First-principles data

At the HSE06 hybrid DFT level, a neutral native Au interstitial (Au_i) in ZnAuYLa (space group No. 99) (32-atom cell) shows an electronic density of states near the Fermi level (within about 0.4 eV) of 0.627 states/eV per atom. At the WC level, AgCoBa2N (space group No. 123) shows an electronic density of states near the Fermi level (within about 0.4 eV) of 0.544 states/eV per atom. According to GGA-PBEsol, MoW3N4 (space group No. 31) has an electronic density of states near the Fermi level (within about 0.4 eV) of 0.523 states/eV per atom. According to GGA-PBEsol, Sn3Ge3Si2 (space group No. 160) has an electronic density of states near the Fermi level (within about 0.4 eV) of 0.169 states/eV per atom. At the HISS level, a neutral missing Zr atom (v_Zr) (site 3 of 4) in Zr4Hf4CN7 (space group No. 8) (48-atom cell) shows an electronic density of states near the Fermi level (within about 0.4 eV) of 0.199 states/eV per atom. At the SOGGA level, a neutral missing Co atom (v_Co) (next to 4 Ni and 8 Pt) in NiPt4Co3 (space group No. 139) (32-atom cell) shows an electronic density of states near the Fermi level (within about 0.4 eV) of 1.242 states/eV per atom, a spin polarization near the Fermi level of -49.74 %, a net magnetic moment of the simulation cell (spin only) of 30.61 Bohr magnetons and a largest local spin magnetic moment μ_spin of 1.985 Bohr magnetons. At the r2SCAN meta-GGA level, Rh4FeZrMg2 (space group No. 123) shows an electronic density of states near the Fermi level (within about 0.4 eV) of 0.266 states/eV per atom, a spin polarization near the Fermi level of 2.46 % and a largest local spin magnetic moment μ_spin of 3.495 Bohr magnetons. According to GGA-PBEsol, neutral antisite Ni on the Pd sublattice (Ni_Pd) (next to 4 Au, 4 In and 3 Pd) in In2AuNiPd (space group No. 156) (30-atom cell) has an electronic density of states near the Fermi level (within about 0.4 eV) of 0.487 states/eV per atom. At the DFT-LDA level, a Sb-for-P substitution (Sb_P) in Rh4SiP (space group No. 166) (1 in 4) shows an electronic density of states near the Fermi level (within about 0.4 eV) of 0.607 states/eV per atom. At the r2SCAN meta-GGA level, Co2FeNb3Ti6 (space group No. 65) shows an electronic density of states near the Fermi level (within about 0.4 eV) of 0.821 states/eV per atom, a spin polarization near the Fermi level of 6.96 % and a largest local spin magnetic moment μ_spin of 1.357 Bohr magnetons. At the HSE12s level, a neutral missing Zn atom (v_Zn) in Ga4ZnMg3 (space group No. 2) (32-atom cell) shows an electronic density of states near the Fermi level (within about 0.4 eV) of 0.312 states/eV per atom. At the optPBE-vdW level, Nb substituting for Ti in Sr3Ti2AlO9 (space group P-3m1) (1 in 6) shows an electronic density of states near the Fermi level (within about 0.4 eV) of 0.333 states/eV per atom.